Relaxed structures from a DFT study of these cases:
- an inhibitor layer of 1-hexene (bound by BuCHCH2 → BuCHCH2*) on bare Mo(110)
- a full inhibitor layer of 1-hexene (bound by BuCHCH2 → BuCHCH2*) on bare Mo(110)

They can include metastable forms and reference structures, such as a clean host or a free molecule. Learned potentials proposed many of the starting structures, and made any amorphous part.

A slab (C24H44Mo88), relaxed in r2SCAN+rVV10 with the first 44 atoms held:
156
Lattice="12.9631 0 0 -6.1003 11.8623 0 0 0 27.5" pbc="T T F"
Mo 6.482 0 6
Mo 9.15 0.539 6
Mo 11.819 1.078 6
Mo 1.525 1.618 6
Mo 4.194 2.157 6
Mo 6.863 2.696 6
Mo 9.532 3.235 6
Mo -0.762 3.774 6
Mo 1.906 4.314 6
Mo 4.575 4.853 6
Mo 7.244 5.392 6
Mo -3.05 5.931 6
Mo -0.381 6.47 6
Mo 2.288 7.01 6
Mo 4.957 7.549 6
Mo 7.625 8.088 6
Mo -2.669 8.627 6
Mo 0 9.166 6
Mo 2.669 9.706 6
Mo 5.338 10.245 6
Mo -4.957 10.784 6
Mo -2.288 11.323 6
Mo 0 0 8.223
Mo 2.669 0.539 8.223
Mo 5.338 1.078 8.223
Mo 8.007 1.618 8.223
Mo 10.676 2.157 8.223
Mo 0.381 2.696 8.223
Mo 3.05 3.235 8.223
Mo 5.719 3.774 8.223
Mo 8.388 4.314 8.223
Mo -1.906 4.853 8.223
Mo 0.763 5.392 8.223
Mo 3.431 5.931 8.223
Mo 6.1 6.47 8.223
Mo 8.769 7.01 8.223
Mo -1.525 7.549 8.223
Mo 1.144 8.088 8.223
Mo 3.813 8.627 8.223
Mo 6.482 9.166 8.223
Mo -3.813 9.706 8.223
Mo -1.144 10.245 8.223
Mo 1.525 10.784 8.223
Mo 4.194 11.323 8.223
Mo 6.859 2.702 10.413
Mo 1.935 4.305 10.434
Mo 2.253 7.022 10.433
Mo -2.678 8.616 10.416
Mo 5.371 10.238 10.445
Mo 6.485 0.013 10.475
Mo 9.159 0.529 10.477
Mo 11.792 1.086 10.452
Mo 1.518 1.612 10.469
Mo 4.206 2.163 10.466
Mo 9.518 3.238 10.474
Mo -0.75 3.778 10.464
Mo 4.557 4.86 10.468
Mo 7.238 5.384 10.47
Mo -3.049 5.933 10.475
Mo -0.371 6.464 10.47
Mo 4.934 7.545 10.459
Mo 7.631 8.079 10.467
Mo -0.015 9.175 10.474
Mo 2.682 9.715 10.464
Mo -4.967 10.783 10.463
Mo -2.29 11.317 10.467
Mo 2.699 0.523 12.624
Mo 5.339 1.073 12.612
Mo 0.397 2.685 12.572
Mo 3.034 3.239 12.647
Mo 5.741 3.705 12.63
Mo 8.378 4.306 12.607
Mo -1.944 4.817 12.641
Mo 0.711 5.393 12.632
Mo 3.463 5.925 12.632
Mo 6.117 6.515 12.628
Mo 8.766 7.005 12.632
Mo -1.549 7.628 12.637
Mo 3.789 8.621 12.558
Mo 6.451 9.165 12.643
Mo -3.811 9.684 12.627
Mo -1.134 10.25 12.615
Mo 1.473 10.752 12.64
Mo 8.002 1.696 12.65
Mo 10.664 2.153 12.661
Mo 1.147 8.077 12.65
Mo 4.139 11.312 12.653
Mo -6.082 11.846 12.674
H -0.599 1.522 13.715
C 4.182 4.362 14.145
C 9.459 1.007 14.182
C -0.024 6.959 14.161
C 7.531 10.223 14.182
C -4.441 11.249 14.155
C -0.579 5.614 14.424
C 4.785 5.683 14.409
C 2.842 11.506 14.432
H -1.722 5.558 14.516
H 5.932 5.692 14.464
H 1.701 11.429 14.53
H 8.791 7.595 14.842
H 1.471 8.418 14.844
H 2.679 2.928 14.871
H 10.795 2.548 14.993
H 5.609 1.973 15.143
H -4.094 11.629 15.126
C 0.83 7.587 15.249
C 10.167 1.697 15.336
C 3.381 3.714 15.26
H -0.214 5.112 15.331
H 4.464 6.177 15.336
H 6.137 9.02 15.317
H 3.22 11.004 15.334
H -1.657 8.999 15.478
C 7.004 9.679 15.5
H 1.549 6.837 15.605
H -0.32 10.114 15.649
H 4.212 1.034 15.669
H 2.718 4.474 15.695
H 7.378 6.969 15.706
H 10.869 0.991 15.805
C 8.321 7.507 15.846
H 8.491 2.927 15.875
C 4.941 1.785 16.002
H 6.608 10.531 16.069
C -0.869 9.317 16.173
H 9.382 5.695 16.342
C 8.033 8.917 16.343
C 9.2 2.253 16.376
C 4.223 3.075 16.369
H -3.999 9.492 16.384
C 0.072 8.156 16.454
H 4.963 3.815 16.702
C 9.26 6.709 16.73
H 8.607 1.424 16.778
H -2.715 7.171 16.77
H 6.32 0.354 16.881
H -0.489 7.333 16.915
H 10.483 3.821 17.088
C 5.763 1.25 17.164
H 3.569 2.88 17.228
H 0.815 8.473 17.196
H -2.148 10.71 17.247
H 7.661 8.849 17.372
H 6.48 2 17.5
C 9.911 2.984 17.506
C -1.487 9.865 17.452
H 8.878 6.638 17.753
H 5.124 0.994 18.013
H 10.646 2.315 17.968
H -2.074 9.098 17.965
H 8.184 4.142 18.119
H -0.716 10.208 18.145
C 8.943 3.494 18.566
H 8.424 2.665 19.052
H 9.456 4.067 19.34

A slab (C24H44Mo88), relaxed in r2SCAN+rVV10 with the first 44 atoms held:
156
Lattice="12.9631 0 0 -6.1003 11.8623 0 0 0 27.5" pbc="T T F"
Mo 6.482 0 6
Mo 9.15 0.539 6
Mo 11.819 1.078 6
Mo 1.525 1.618 6
Mo 4.194 2.157 6
Mo 6.863 2.696 6
Mo 9.532 3.235 6
Mo -0.762 3.774 6
Mo 1.906 4.314 6
Mo 4.575 4.853 6
Mo 7.244 5.392 6
Mo -3.05 5.931 6
Mo -0.381 6.47 6
Mo 2.288 7.01 6
Mo 4.957 7.549 6
Mo 7.625 8.088 6
Mo -2.669 8.627 6
Mo 0 9.166 6
Mo 2.669 9.706 6
Mo 5.338 10.245 6
Mo -4.957 10.784 6
Mo -2.288 11.323 6
Mo 0 0 8.223
Mo 2.669 0.539 8.223
Mo 5.338 1.078 8.223
Mo 8.007 1.618 8.223
Mo 10.676 2.157 8.223
Mo 0.381 2.696 8.223
Mo 3.05 3.235 8.223
Mo 5.719 3.774 8.223
Mo 8.388 4.314 8.223
Mo -1.906 4.853 8.223
Mo 0.763 5.392 8.223
Mo 3.431 5.931 8.223
Mo 6.1 6.47 8.223
Mo 8.769 7.01 8.223
Mo -1.525 7.549 8.223
Mo 1.144 8.088 8.223
Mo 3.813 8.627 8.223
Mo 6.482 9.166 8.223
Mo -3.813 9.706 8.223
Mo -1.144 10.245 8.223
Mo 1.525 10.784 8.223
Mo 4.194 11.323 8.223
Mo 11.793 1.088 10.447
Mo 6.858 2.697 10.402
Mo 1.933 4.308 10.439
Mo 2.258 7.026 10.434
Mo -2.666 8.627 10.42
Mo 5.373 10.238 10.444
Mo 6.483 0.011 10.474
Mo 9.163 0.531 10.473
Mo 1.521 1.616 10.471
Mo 4.207 2.163 10.467
Mo 9.512 3.227 10.463
Mo -0.752 3.778 10.468
Mo 4.559 4.861 10.47
Mo 7.236 5.379 10.467
Mo -3.05 5.932 10.475
Mo -0.365 6.464 10.459
Mo 4.939 7.542 10.461
Mo 7.631 8.077 10.476
Mo -0.014 9.177 10.479
Mo 2.688 9.718 10.463
Mo -4.96 10.786 10.454
Mo -2.291 11.321 10.478
Mo 2.703 0.522 12.633
Mo 5.352 1.082 12.619
Mo 8.002 1.686 12.639
Mo 0.393 2.71 12.578
Mo 5.744 3.704 12.625
Mo 8.38 4.31 12.6
Mo -1.931 4.856 12.625
Mo 0.746 5.408 12.628
Mo 3.462 5.93 12.64
Mo 6.132 6.514 12.65
Mo 8.738 6.975 12.615
Mo 1.156 8.08 12.647
Mo 3.802 8.623 12.569
Mo 6.453 9.168 12.649
Mo -1.099 10.275 12.628
Mo 1.494 10.738 12.645
Mo 10.668 2.148 12.656
Mo 3.033 3.244 12.653
Mo -1.525 7.566 12.663
Mo -3.831 9.694 12.659
Mo 4.147 11.316 12.658
Mo -6.071 11.848 12.659
H -0.633 1.523 13.693
H -3.087 8.168 13.685
C 4.232 4.365 14.147
C 9.418 1.007 14.179
C -0.854 5.953 14.154
C 0.129 6.98 14.209
C 7.491 10.279 14.198
C -4.458 11.281 14.176
C 4.77 5.712 14.428
C 2.868 11.486 14.444
H 5.909 5.781 14.526
H 1.737 11.344 14.564
H 2.718 2.904 14.814
H 10.721 2.605 14.941
H -0.762 9.866 14.974
H -1.236 5.56 15.107
H -4.13 11.679 15.146
H 5.832 2.142 15.247
C 3.407 3.695 15.23
C 10.087 1.765 15.311
H 4.392 6.201 15.336
H 6.054 9.078 15.278
H 3.292 10.994 15.331
H 4.416 1.11 15.401
H 1.37 8.319 15.366
C 0.75 7.422 15.531
H 8.76 7.773 15.487
C 6.826 9.838 15.495
H 8.351 2.968 15.695
H 2.725 4.438 15.663
H -2.249 9.2 15.676
H 10.777 1.099 15.85
H 1.465 6.634 15.797
C -1.36 9.791 15.902
H 6.269 10.711 15.86
C 5.048 1.826 15.951
H -1.673 10.8 16.169
C 9.073 2.378 16.275
H 7.308 7.223 16.285
C 4.21 3.029 16.354
C 8.189 7.863 16.417
H -1.13 7.119 16.57
C 7.736 9.305 16.604
H 8.505 1.565 16.741
C -0.197 7.672 16.72
H -4.35 9.957 16.702
H 6.344 0.326 16.838
H 4.863 3.79 16.801
H 10.218 4.095 16.857
C -0.521 9.14 16.99
C 5.688 1.141 17.149
H 3.504 2.726 17.136
H 0.413 9.697 17.124
C 9.712 3.252 17.345
H 9.412 6.36 17.397
H 0.265 7.252 17.618
C 9.026 7.363 17.584
H 7.193 9.379 17.554
H 6.287 1.852 17.723
H 4.931 0.726 17.821
H 7.899 4.327 17.848
H -3.084 8.022 17.762
H 10.494 2.687 17.866
H -1.056 9.212 17.943
C 8.692 3.767 18.351
H 8.439 7.329 18.506
H 8.225 2.938 18.888
H 9.148 4.429 19.09

A slab (C30H55Mo88), relaxed in r2SCAN+rVV10 with the first 44 atoms held:
173
Lattice="12.9631 0 0 -6.1003 11.8623 0 0 0 27.5" pbc="T T F"
Mo 6.482 0 6
Mo 9.15 0.539 6
Mo 11.819 1.078 6
Mo 1.525 1.618 6
Mo 4.194 2.157 6
Mo 6.863 2.696 6
Mo 9.532 3.235 6
Mo -0.762 3.774 6
Mo 1.906 4.314 6
Mo 4.575 4.853 6
Mo 7.244 5.392 6
Mo -3.05 5.931 6
Mo -0.381 6.47 6
Mo 2.288 7.01 6
Mo 4.957 7.549 6
Mo 7.625 8.088 6
Mo -2.669 8.627 6
Mo 0 9.166 6
Mo 2.669 9.706 6
Mo 5.338 10.245 6
Mo -4.957 10.784 6
Mo -2.288 11.323 6
Mo 0 0 8.223
Mo 2.669 0.539 8.223
Mo 5.338 1.078 8.223
Mo 8.007 1.618 8.223
Mo 10.676 2.157 8.223
Mo 0.381 2.696 8.223
Mo 3.05 3.235 8.223
Mo 5.719 3.774 8.223
Mo 8.388 4.314 8.223
Mo -1.906 4.853 8.223
Mo 0.763 5.392 8.223
Mo 3.431 5.931 8.223
Mo 6.1 6.47 8.223
Mo 8.769 7.01 8.223
Mo -1.525 7.549 8.223
Mo 1.144 8.088 8.223
Mo 3.813 8.627 8.223
Mo 6.482 9.166 8.223
Mo -3.813 9.706 8.223
Mo -1.144 10.245 8.223
Mo 1.525 10.784 8.223
Mo 4.194 11.323 8.223
Mo 1.519 1.64 10.445
Mo 4.216 2.12 10.437
Mo 6.849 2.707 10.449
Mo 9.55 3.22 10.447
Mo 1.917 4.302 10.421
Mo 4.936 7.562 10.448
Mo -2.685 8.655 10.436
Mo 0.012 9.125 10.413
Mo 5.357 10.238 10.436
Mo 9.144 0.543 10.466
Mo 11.811 1.065 10.474
Mo -0.748 3.803 10.487
Mo 4.572 4.857 10.479
Mo 7.251 5.393 10.459
Mo -3.052 5.935 10.483
Mo -0.394 6.481 10.46
Mo 2.279 6.988 10.48
Mo 7.633 8.081 10.465
Mo 2.673 9.71 10.468
Mo -4.956 10.812 10.466
Mo -2.288 11.322 10.465
Mo 0.378 11.847 10.471
Mo 0.013 0.04 12.598
Mo 8.03 1.582 12.614
Mo 0.383 2.683 12.617
Mo 3.035 3.27 12.619
Mo 5.753 3.736 12.604
Mo 8.394 4.339 12.649
Mo -1.975 4.824 12.649
Mo 8.73 7.041 12.65
Mo -1.503 7.515 12.621
Mo 3.855 8.591 12.6
Mo 6.512 9.249 12.593
Mo -3.866 9.686 12.648
Mo -1.119 10.236 12.614
Mo 1.5 10.75 12.611
Mo 2.683 0.495 12.679
Mo 5.334 1.066 12.675
Mo 10.666 2.173 12.658
Mo 0.865 5.39 12.742
Mo 3.417 5.921 12.671
Mo 6.083 6.461 12.681
Mo 1.131 8.096 12.657
Mo 4.203 11.307 12.693
H 3.687 1.863 13.65
H 4.917 9.767 13.727
H 4.541 7.069 13.766
C 8.637 0.014 14.154
C 9.616 1.051 14.18
C 1.459 3.724 14.172
C 6.767 4.863 14.154
C 7.731 5.914 14.19
C 0.041 6.85 14.19
C -1.785 11.463 14.234
C 2.462 4.731 14.283
C -1.293 6.282 14.45
C -3.189 11.095 14.483
H -1.33 5.147 14.572
H -3.368 9.972 14.594
H 1.35 8.567 14.696
H 5.727 1.244 14.761
H 1.097 3.263 15.099
H 6.38 4.495 15.115
H 2.187 11.505 15.127
C 5.076 0.441 15.243
C 0.736 7.743 15.198
H 10.884 2.417 15.263
H -1.856 6.67 15.304
H 8.965 7.299 15.262
H -3.708 11.53 15.342
C 10.103 1.664 15.477
C 8.222 6.516 15.49
H 8.426 2.993 15.6
H 3.358 6.145 15.639
C 2.986 5.114 15.663
H 1.515 7.186 15.724
H 6.568 7.86 15.714
H -0.926 9.03 15.658
H -0.254 11.666 15.694
H 3.532 1.807 15.897
H 3.875 4.5 15.864
H 10.601 0.888 16.075
H 8.76 5.747 16.063
C -0.163 8.454 16.2
C 4.287 1.145 16.339
C 8.987 2.333 16.275
C 7.107 7.13 16.333
H 1.004 5.316 16.508
H 8.278 1.569 16.616
H 6.381 6.35 16.589
H 1.116 10.143 16.558
H 5.663 2.757 16.703
H -4.993 9.738 16.686
C 1.994 4.961 16.818
H -0.694 7.698 16.793
H -3.536 8.758 16.841
H 3.741 0.395 16.923
H 1.863 3.9 17.063
H 10.153 3.934 17.094
C 0.608 9.367 17.143
C 5.2 1.937 17.266
C -4.473 9.027 17.335
C 9.5 3.134 17.464
H 6.026 1.293 17.589
C 7.613 7.808 17.605
H 1.403 8.796 17.636
H 7.718 4.354 17.687
H -1.102 10.567 17.72
H 2.559 6.777 17.81
H 10.13 2.495 18.094
C 2.44 5.717 18.063
H 3.619 3.093 18.193
H 8.163 7.08 18.212
H 6.749 8.114 18.203
C -0.292 10.005 18.191
C 8.373 3.727 18.299
H -4.215 9.543 18.263
H 3.435 5.371 18.365
C 4.473 2.48 18.487
H 7.754 2.937 18.732
H -0.752 9.242 18.824
H 0.26 10.689 18.839
H 0.471 5.933 18.938
H 4.093 1.663 19.106
H 5.128 3.095 19.107
H 8.754 4.34 19.117
C 1.462 5.568 19.22
H 1.357 4.52 19.509
H 1.787 6.127 20.099

A slab (C30H55Mo88), relaxed in r2SCAN+rVV10 with the first 44 atoms held:
173
Lattice="12.9631 0 0 -6.1003 11.8623 0 0 0 27.5" pbc="T T F"
Mo 6.482 0 6
Mo 9.15 0.539 6
Mo 11.819 1.078 6
Mo 1.525 1.618 6
Mo 4.194 2.157 6
Mo 6.863 2.696 6
Mo 9.532 3.235 6
Mo -0.762 3.774 6
Mo 1.906 4.314 6
Mo 4.575 4.853 6
Mo 7.244 5.392 6
Mo -3.05 5.931 6
Mo -0.381 6.47 6
Mo 2.288 7.01 6
Mo 4.957 7.549 6
Mo 7.625 8.088 6
Mo -2.669 8.627 6
Mo 0 9.166 6
Mo 2.669 9.706 6
Mo 5.338 10.245 6
Mo -4.957 10.784 6
Mo -2.288 11.323 6
Mo 0 0 8.223
Mo 2.669 0.539 8.223
Mo 5.338 1.078 8.223
Mo 8.007 1.618 8.223
Mo 10.676 2.157 8.223
Mo 0.381 2.696 8.223
Mo 3.05 3.235 8.223
Mo 5.719 3.774 8.223
Mo 8.388 4.314 8.223
Mo -1.906 4.853 8.223
Mo 0.763 5.392 8.223
Mo 3.431 5.931 8.223
Mo 6.1 6.47 8.223
Mo 8.769 7.01 8.223
Mo -1.525 7.549 8.223
Mo 1.144 8.088 8.223
Mo 3.813 8.627 8.223
Mo 6.482 9.166 8.223
Mo -3.813 9.706 8.223
Mo -1.144 10.245 8.223
Mo 1.525 10.784 8.223
Mo 4.194 11.323 8.223
Mo 6.484 0.002 10.442
Mo 11.831 1.095 10.437
Mo 6.89 2.693 10.448
Mo 1.928 4.301 10.447
Mo 7.217 5.406 10.424
Mo 2.264 7.02 10.429
Mo 4.936 7.554 10.445
Mo -2.652 8.621 10.403
Mo 2.671 9.716 10.438
Mo 9.175 0.551 10.485
Mo 1.514 1.605 10.503
Mo 4.196 2.16 10.469
Mo 9.512 3.25 10.455
Mo -0.775 3.766 10.502
Mo 4.578 4.849 10.463
Mo 9.905 5.941 10.486
Mo -0.363 6.457 10.464
Mo 7.632 8.087 10.465
Mo -0.007 9.169 10.471
Mo 5.37 10.253 10.477
Mo -4.934 10.775 10.453
Mo -2.288 11.321 10.475
Mo 5.33 1.094 12.6
Mo 7.975 1.631 12.65
Mo 5.697 3.745 12.614
Mo 8.413 4.301 12.617
Mo 0.727 5.426 12.634
Mo 3.464 5.946 12.613
Mo 6.147 6.503 12.612
Mo 8.771 7.009 12.578
Mo 1.179 8.108 12.638
Mo 3.816 8.646 12.569
Mo -3.827 9.751 12.628
Mo -1.072 10.295 12.59
Mo 1.539 10.787 12.581
Mo 4.169 11.234 12.616
Mo 2.772 0.547 12.661
Mo 10.684 2.119 12.738
Mo 0.407 2.704 12.652
Mo 3.054 3.259 12.672
Mo -1.904 4.901 12.711
Mo -1.512 7.572 12.66
Mo 6.51 9.135 12.652
Mo 12.889 0.01 12.754
H -3.062 8.204 13.63
H 10.265 0.752 14.077
C -0.626 1.689 14.242
C 9.058 2.82 14.193
C 4.16 4.435 14.178
C -0.82 6.046 14.23
C 0.176 7.057 14.195
C 7.607 10.386 14.203
C 11.455 0.517 14.326
C 4.808 5.737 14.395
H 5.965 5.72 14.433
C 9.58 4.162 14.494
C -4.005 10.902 14.487
H 2.185 0.166 14.604
H 10.683 4.196 14.654
H 6.288 8.659 14.673
H 7.5 1.378 14.792
H 2.639 3.086 14.981
C 8.21 2.126 15.246
H 0.25 3.403 15.163
H -1.131 5.75 15.239
H 1.557 8.348 15.246
H -1.419 9.364 15.24
C 6.821 9.534 15.186
H 11.321 0.106 15.329
C 3.308 3.91 15.322
H 9.12 4.708 15.329
H 4.525 6.26 15.319
H 8.116 7.111 15.334
H -3.462 10.485 15.34
H 2.895 11.316 15.403
H 5.395 2.06 15.482
C -0.222 2.463 15.495
C 0.8 7.578 15.482
H 2.627 4.714 15.635
H 5.971 10.113 15.562
H 7.535 2.884 15.664
H -3.514 8.184 15.698
H 0.005 10.187 15.837
H 1.363 6.747 15.927
H 1.626 1.476 16.008
H -1.14 2.786 16.011
H 3.971 1.298 16.142
C 8.524 7.777 16.112
C -0.789 9.492 16.134
H 10.029 1.589 16.307
C 8.957 1.382 16.377
C 4.745 2.043 16.364
C 7.526 8.895 16.389
C 2.612 11.739 16.378
C 0.722 1.826 16.516
C 4.095 3.406 16.536
C -0.172 8.153 16.514
H 1.534 11.562 16.458
H -0.97 7.427 16.715
H 6.786 11.701 16.714
H 4.864 4.15 16.779
H 6.733 8.497 17.036
H -4.946 9.686 16.968
H -2.022 11.06 16.996
H 1.048 2.625 17.194
H 9.605 6.215 17.174
H 8.633 1.792 17.339
C -1.612 10.085 17.267
C 0.151 0.694 17.355
H 3.418 3.368 17.398
C 8.834 6.966 17.364
H 4.42 11.126 17.415
H 6.031 0.681 17.474
H 0.371 8.278 17.459
H -2.446 9.431 17.532
H 3.124 9.929 17.457
C 3.336 11 17.492
C 5.528 1.639 17.604
H 7.941 6.447 17.725
H 12.166 1.014 17.804
H 6.287 2.388 17.844
H -4.031 11.795 18.013
H -3.773 7.608 18.175
H -1.002 10.221 18.165
C 1.12 0.258 18.447
H 4.868 1.551 18.472
H 3.035 11.371 18.475
H -5.378 11.293 19.037
H 1.337 1.084 19.129

A slab (C30H55Mo88), relaxed in r2SCAN+rVV10 with the first 44 atoms held:
173
Lattice="12.9631 0 0 -6.1003 11.8623 0 0 0 27.5" pbc="T T F"
Mo 6.482 0 6
Mo 9.15 0.539 6
Mo 11.819 1.078 6
Mo 1.525 1.618 6
Mo 4.194 2.157 6
Mo 6.863 2.696 6
Mo 9.532 3.235 6
Mo -0.762 3.774 6
Mo 1.906 4.314 6
Mo 4.575 4.853 6
Mo 7.244 5.392 6
Mo -3.05 5.931 6
Mo -0.381 6.47 6
Mo 2.288 7.01 6
Mo 4.957 7.549 6
Mo 7.625 8.088 6
Mo -2.669 8.627 6
Mo 0 9.166 6
Mo 2.669 9.706 6
Mo 5.338 10.245 6
Mo -4.957 10.784 6
Mo -2.288 11.323 6
Mo 0 0 8.223
Mo 2.669 0.539 8.223
Mo 5.338 1.078 8.223
Mo 8.007 1.618 8.223
Mo 10.676 2.157 8.223
Mo 0.381 2.696 8.223
Mo 3.05 3.235 8.223
Mo 5.719 3.774 8.223
Mo 8.388 4.314 8.223
Mo -1.906 4.853 8.223
Mo 0.763 5.392 8.223
Mo 3.431 5.931 8.223
Mo 6.1 6.47 8.223
Mo 8.769 7.01 8.223
Mo -1.525 7.549 8.223
Mo 1.144 8.088 8.223
Mo 3.813 8.627 8.223
Mo 6.482 9.166 8.223
Mo -3.813 9.706 8.223
Mo -1.144 10.245 8.223
Mo 1.525 10.784 8.223
Mo 4.194 11.323 8.223
Mo 6.481 0.006 10.445
Mo 11.827 1.084 10.443
Mo 9.519 3.24 10.423
Mo 7.204 5.405 10.43
Mo 2.262 7.02 10.427
Mo -2.648 8.624 10.399
Mo 2.679 9.717 10.448
Mo -4.93 10.773 10.449
Mo 9.168 0.546 10.477
Mo 1.503 1.596 10.505
Mo 4.195 2.163 10.475
Mo 6.884 2.693 10.452
Mo -0.767 3.773 10.489
Mo 1.912 4.294 10.453
Mo 4.568 4.84 10.466
Mo 9.902 5.94 10.478
Mo -0.366 6.463 10.466
Mo 4.942 7.55 10.451
Mo 7.638 8.091 10.461
Mo -0.005 9.174 10.47
Mo 5.367 10.253 10.482
Mo -2.29 11.324 10.474
Mo 5.316 1.103 12.592
Mo 10.661 2.176 12.644
Mo 8.449 4.305 12.609
Mo 0.727 5.435 12.64
Mo 3.409 5.95 12.608
Mo 6.108 6.463 12.618
Mo 8.778 7.022 12.565
Mo -1.509 7.57 12.65
Mo 1.17 8.113 12.647
Mo 3.809 8.631 12.565
Mo 6.506 9.113 12.647
Mo -3.816 9.753 12.618
Mo -1.065 10.305 12.601
Mo 1.534 10.796 12.586
Mo 2.76 0.566 12.67
Mo 7.987 1.627 12.66
Mo 0.346 2.684 12.681
Mo 3.025 3.252 12.66
Mo 5.673 3.795 12.685
Mo -1.903 4.908 12.71
Mo 4.148 11.244 12.668
Mo 6.768 11.821 12.747
H 7.015 4.89 13.645
H -3.061 8.22 13.612
C -0.78 1.583 14.206
C 9.081 2.778 14.182
C 3.99 4.378 14.236
C 4.907 5.455 14.166
C -0.84 6.049 14.241
C 0.155 7.059 14.194
C 7.64 10.318 14.192
H 10.378 0.286 14.427
C 11.531 0.301 14.453
C 9.597 4.119 14.474
C -4.013 10.927 14.474
H 2.125 0.201 14.59
H 10.717 4.156 14.555
H 7.483 1.358 14.728
H 6.404 8.545 14.675
H 0.689 3.048 14.858
H 5.296 5.86 15.111
C 8.184 2.111 15.205
H 1.564 8.345 15.214
H -1.406 9.405 15.197
C 6.903 9.437 15.187
C 0.063 2.22 15.29
H -1.159 5.768 15.252
H 8.274 7.06 15.321
H -3.455 10.546 15.333
H 9.208 4.632 15.363
H 5.676 11.7 15.414
H 2.734 3.135 15.479
C 0.795 7.592 15.466
H 7.489 2.865 15.6
C 3.41 3.991 15.59
H 6.042 9.978 15.589
H 2.377 11.258 15.608
H 0.797 1.492 15.665
H -3.381 8.171 15.669
H 0.06 10.202 15.729
H 5.195 1.815 15.926
H 2.775 4.833 15.894
H 1.349 6.761 15.923
H 9.973 1.327 16.134
H -1.558 3.381 16.143
C 8.674 7.738 16.094
C -0.749 9.547 16.07
C 8.904 1.362 16.343
C 7.647 8.825 16.382
C -0.68 2.827 16.483
H 5.343 4.238 16.545
C -0.164 8.205 16.488
C 2.282 11.809 16.556
C 4.416 3.674 16.703
H 0.568 4.554 16.673
H -0.974 7.497 16.707
H 1.21 11.848 16.776
C 4.739 2.193 16.85
H -1.896 11.2 16.893
H 3.798 1.641 16.968
H 6.875 8.404 17.038
H -4.847 9.637 16.951
H 11.901 2.009 17.105
H -3.173 6.184 17.12
C -1.523 10.219 17.194
H 8.8 1.94 17.269
C 0.205 3.744 17.316
C 9.023 6.931 17.337
H 0.384 8.342 17.428
H 4.088 11.004 17.438
H -2.378 9.612 17.504
H 1.096 3.197 17.647
H 4.007 4.029 17.657
H 8.145 6.407 17.726
C 3.018 11.063 17.657
H 2.648 10.041 17.766
H 6.596 2.457 17.937
C 5.641 1.937 18.048
H -3.559 7.574 18.135
H -0.886 10.358 18.073
H 5.852 0.876 18.186
H -1.4 4.903 18.195
C -0.525 4.33 18.516
H 2.906 11.565 18.622
H 5.175 2.305 18.967
H 0.117 4.999 19.091
H -0.877 3.543 19.187
